Task: estimate the DFT (PBEsol) result for TiCuAgF8 (P3m1, No. 156) (under 8 GPa pressure) (remark: doubtful).
Answer: net spin moment 0.01 Bohr magnetons per atom

Task: estimate the PBEsol+SOC result for Rb3FeH6 (Fm-3m, No. 225).
Answer: net spin moment 0.10 Bohr magnetons per atom

Q: What does r2SCAN meta-GGA give for MnZnS2 (P3m1, No. 156) (FM)?
A: The net spin moment is 1.25 Bohr magnetons per atom.

Q: What does WC give for FePt6Ni (P4/mmm, No. 123) ((001) plane strained biaxially by -2%)?
A: The net spin moment is 0.59 Bohr magnetons per atom.

Q: What does mBJ give for nickel orthosilicate (Ni2SiO4) (Fd-3m, No. 227) (-1.5% strain along the [111] axis, no transverse cell relaxation)?
A: The net spin moment is 0.57 Bohr magnetons per atom.

Task: estimate the DFT (PBEsol) result for Co3PtNi4 (P4/mmm, No. 123).
Answer: net spin moment 0.98 Bohr magnetons per atom

Task: estimate the DFT (PBEsol) result for Tm3PbC (Pm-3m, No. 221).
Answer: net spin moment 0.95 Bohr magnetons per atom

Q: What does r2SCAN meta-GGA give for MnRhPd6 (P4/mmm) (remark: doubtful)?
A: The net spin moment is 0.00 Bohr magnetons per atom.

Task: estimate the HSE06 hybrid DFT result for TiIrCoCu (F-43m, No. 216).
Answer: net spin moment 0.23 Bohr magnetons per atom

Q: What does DFT-LDA give for Y3Co3Sn (Cmcm, No. 63)?
A: The net spin moment is 0.24 Bohr magnetons per atom.

Task: estimate the HSE06 hybrid DFT result for IrCo3Ni (Imm2, No. 44).
Answer: net spin moment 0.00 Bohr magnetons per atom

Q: What does DFT (PBEsol) give for Mn3FePd4 (P2/m, No. 10)?
A: The net spin moment is 2.00 Bohr magnetons per atom.

Q: What does r2SCAN meta-GGA give for Ag2CrSe2F (Pmmn, No. 59) (FM)?
A: The net spin moment is 0.50 Bohr magnetons per atom.

Q: What does r2SCAN meta-GGA give for Co2PdNi2 (C2/m, No. 12)?
A: The net spin moment is 1.11 Bohr magnetons per atom.

Task: estimate the HISS result for VPd3 (P63/mmc, No. 194).
Answer: net spin moment 0.00 Bohr magnetons per atom

Task: estimate the HSE06 hybrid DFT result for CrGa (Fd-3m, No. 227).
Answer: net spin moment 0.00 Bohr magnetons per atom

Q: What does DFT-LDA give for TiAg3 (I4/mmm, No. 139)?
A: The net spin moment is 0.00 Bohr magnetons per atom.

Task: estimate the mTASK result for FeNi9Cu2 (P4/mmm, No. 123) (-2.4% strain applied along the [001] axis).
Answer: net spin moment 0.78 Bohr magnetons per atom

Task: estimate the AM05 result for CoNi2Al (P4/mmm, No. 123) (in the CoNi2Ga lattice).
Answer: net spin moment 0.41 Bohr magnetons per atom

Q: What does DFT-LDA give for CrAlF6 (Fm-3m, No. 225)?
A: The net spin moment is 0.38 Bohr magnetons per atom.

Task: estimate the HSE06 hybrid DFT result for Cs4RuO4 (C2/m, No. 12).
Answer: net spin moment 0.22 Bohr magnetons per atom

Q: What does DFT (PBEsol) give for Mn3Cu (Pmmn) (remark: doubtful)?
A: The net spin moment is 0.22 Bohr magnetons per atom.

Task: estimate the SCAN result for MnReB8 (P2/m) (on the lattice of MnFeB8).
Answer: net spin moment 0.06 Bohr magnetons per atom

Task: estimate the DFT-LDA result for Re3S3Se2Te (P3m1, No. 156).
Answer: net spin moment 0.00 Bohr magnetons per atom

Task: estimate the r2SCAN meta-GGA result for Fe3Co4Pd (Pm, No. 6) ((001) plane strained biaxially by +1.5%).
Answer: net spin moment 2.00 Bohr magnetons per atom

Task: estimate the revTPSS result for ZrMnRh2 (P4/mmm).
Answer: net spin moment 0.00 Bohr magnetons per atom

Task: estimate the r2SCAN meta-GGA result for Cr2Co3 (I4/mmm, No. 139) (under 5 GPa pressure) (remark: doubtful).
Answer: net spin moment 0.49 Bohr magnetons per atom

Task: estimate the BLYP result for Ti4CoCu3 (Pmm2, No. 25).
Answer: net spin moment 0.01 Bohr magnetons per atom

Task: estimate the DFT-LDA result for Pb2FeSbO6 (Fm-3m, No. 225) (remark: not the ground state).
Answer: net spin moment 0.49 Bohr magnetons per atom

Task: estimate the MS-B86bl result for Pt5Ni3 (Cmmm, No. 65).
Answer: net spin moment 0.50 Bohr magnetons per atom

Task: estimate the r2SCAN+rVV10 result for Fe4PtPdNi2 (Cmmm) (at 5 GPa).
Answer: net spin moment 1.75 Bohr magnetons per atom

Measurements on Mn3Ga (D0_22, I4/mmm) find a saturation moment per atom of 0.1 μB.
Q: What does MS-PBEl give for Mn3Ga (P63/mmc, No. 194)?
A: The net spin moment is 1.36 Bohr magnetons per atom.